{"formula": "IrO₇Sc₃", "sg": "C222₁, #20", "xc": "r2SCAN", "remark": "has imaginary modes", "most imaginary phonon frequency [cm-1]": -204, "highest phonon frequency [cm-1]": 849}
{"formula": "Ca3Si2As4", "sg": "C2/c", "case": "at 600 K", "xc": "r2SCAN", "frequency below which heat is carried in 100 nm grains (50%) [cm-1]": 64, "frequency below which heat is carried in 100 nm grains (90%) [cm-1]": 130}
{"formula": "Ag₂GaInS₄", "sg": "I-4, #82", "xc": "r²SCAN+SOC", "remark": "The undoped crystal's own electrons and holes change the coefficient by 10 μV/K or more up to 10¹⁸ per cm³ at 900 K, and the second set's often at heavier doping and lower temperature too. Those values hang on the gap, and on giving electrons and holes the same relaxation time. r2SCAN usually makes a gap too narrow. HSE06 gives these bands a gap of 1.83 eV", "undoped Seebeck coefficient (a, 600 K) [μV/K]": -756, "undoped Seebeck coefficient (a, 900 K) [μV/K]": -506, "undoped Seebeck coefficient (c, 600 K) [μV/K]": -747, "undoped Seebeck coefficient (c, 900 K) [μV/K]": -523}
{"formula": "SrCa3Sn4O12", "sg": "Pm", "xc": "r2SCAN", "remark": "signs depend on the cell's orientation", "second-harmonic coefficient (d32) [pm/V]": -0.37, "second-harmonic coefficient (d11) [pm/V]": 0.31, "second-harmonic coefficient (d33) [pm/V]": -0.23, "second-harmonic coefficient (d31) [pm/V]": -0.21, "second-harmonic coefficient (d13) [pm/V]": -0.04, "second-harmonic coefficient (d12) [pm/V]": -0.03}
{"formula": "CuAu-I-type AsGa₂Sb", "xc": "r²SCAN+rVV10", "specific heat at 300 K [J/(g K)]": 0.281}
{"formula": "Ac₂O₃", "sg": "P-3m1, #164", "case": "electron transport", "xc": "r²SCAN+SOC", "Seebeck coefficient at 600 K (doping 1e+18 per cm³) [μV/K]": -530, "Seebeck coefficient at 600 K (doping 1e+19 per cm³) [μV/K]": -342, "Seebeck coefficient at 600 K (doping 1e+20 per cm³) [μV/K]": -214, "Seebeck coefficient at 600 K (doping 1e+21 per cm³) [μV/K]": -134}
{"formula": "CrFe₃O₈Zn₂", "sg": "R-3m, #166", "xc": "r²SCAN+U", "rms displacement along one axis at 298 K (Zn) [Å]": 0.073, "rms displacement along one axis at 298 K (Fe) [Å]": 0.067, "rms displacement along one axis at 298 K (Cr) [Å]": 0.059, "rms displacement along one axis at 298 K (O) [Å]": 0.070}
{"formula": "CaP₂Sr", "sg": "P-62m, #189", "case": "hole transport", "xc": "HSE06+SOC", "Seebeck coefficient at 300 K (doping 1e+18 per cm³) [μV/K]": 459, "Seebeck coefficient at 300 K (doping 1e+19 per cm³) [μV/K]": 268, "Seebeck coefficient at 300 K (doping 1e+20 per cm³) [μV/K]": 112, "Seebeck coefficient at 300 K (doping 1e+21 per cm³) [μV/K]": 30}
{"formula": "CoO₈P₂Sr", "sg": "C2/m, #12", "xc": "r²SCAN+U and HSE06", "strongest infrared line [cm-1]": 915, "strongest infrared line's intensity [km/mol]": 4916, "total infrared intensity [km/mol]": 14264, "highest polar longitudinal frequency [cm-1]": 1163}
{"formula": "δ′-NTi₂", "xc": "r2SCAN", "rms displacement along one axis at 298 K (Ti) [Å]": 0.065, "rms displacement along one axis at 298 K (N) [Å]": 0.061}
{"formula": "GeZr", "sg": "Pnma, #62", "case": "calculated at 300 K", "xc": "r2SCAN", "cubic forces at classical thermal displacements percent of harmonic": 14, "four phonon percent of heat carrying phonons scattering": 6, "tunnelling percent of conductivity": 1}
{"formula": "Mg₂O₇PV", "sg": "Cm, #8", "xc": "r2SCAN", "remark": "signs depend on the cell's orientation", "Pockels coefficient (r11) [pm/V]": -3.58, "Pockels coefficient (r13) [pm/V]": 2.16, "Pockels coefficient (r51) [pm/V]": 1.41, "Pockels coefficient (r31) [pm/V]": 1.33, "Pockels coefficient (r33) [pm/V]": 1.30, "Pockels coefficient (r21) [pm/V]": 1.12}